Calculated properties

formula; space group; case; method; remark; result; measured
AlCuTe₂; #6; -; rVV10; without LO-TO splitting; top zone-centre optical mode 322 cm⁻¹; -
InRh2Si; P4/mmm; on the lattice of MgRh2Si; HSE12s; -; "DOS within ~0.2 eV of EF 0.304 states/eV per atom; average band velocity magnitude at EF 5.857 10⁵ m/s"; -
In4PNSb2; R3m; -; DFT-PBEsol; -; volume 26.9 Å^3/atom; -
As₃B₄Ga₂Sb₃; #156; -; DFT (r2SCAN); -; lowest optical-branch frequency at the BZ center (negative for an imaginary mode) 50.51 cm⁻¹; -
P₂Se; #11; -; DFT (LDA); without LO-TO splitting; top zone-centre optical mode 450 cm⁻¹; -
CdHg2Zn2Se5; R3m; +2.4% biaxial strain in the (0001) plane; hybrid DFT (HSE06); -; computed band gap 0.79 eV; -
BrIPb; #166; -1% (0001) biaxial strain; r²SCAN-L; -; computed Eg (direct) 2.451 eV; -
titanite-type CaGe2O5; C2/c; -1% uniaxial strain along [010]; DFT (r2SCAN); -; static dielectric constant κ 11.2; unstrained CaGe2O5 (phase not stated): static permittivity = 10.9 (ceramic, at 10 GHz)
GeSi₃; #31; -; DFT (LDA); -; computed band gap 0.49 eV; -
Cu2HgSiSeTe3; Cm; -2.4% uniaxial strain along [100]; DFT-PBEsol; -; lowest optical-branch frequency at the BZ center (negative for an imaginary mode) 34.48 cm⁻¹; -
Cd₆S₃Se₂Te; #156; -; DFT-PBEsol; -; "polycrystalline shear modulus in the Voigt-Reuss-Hill approximation 15.20 GPa; Young's modulus (Voigt–Reuss–Hill average) 41.64 GPa; C11 74.46 GPa; C12 45.03 GPa; C13 38.81 GPa; C33 84.98 GPa"; -
Cs4H4TeSSe2; Cm; -; optPBE-vdW; -; heat of formation -0.75 eV atom⁻¹; -
PtTa₅; #65; -; DFT (r2SCAN); -; "DOS within ~0.2 eV of EF 0.735 states/eV per atom; polycrystalline shear modulus in the Voigt-Reuss-Hill approximation 73.29 GPa; Young's modulus (Voigt–Reuss–Hill average) 198.2 GPa; Poisson's ratio (Hill) 0.352; speed of sound (longitudinal, polycrystalline) 4.283 km/s; shear sound speed (polycrystalline) 2.046 km/s"; -
Sn5GeSi3C3; P31m; -; PBEsol+D3; doubtful: it includes the strain energy of another functional's geometry; alloy formation enthalpy from the P3m1 parent compounds Ge₂SiC and Sn₂SiC 53.09 meV/atom; -
ScAlN2; P-4m2; -; DFT-PBEsol; -; volume 12.3 Å^3/atom; -
Au₄Ta; #87; -; r²SCAN+rVV10; -; computed band gap 0.00 eV; -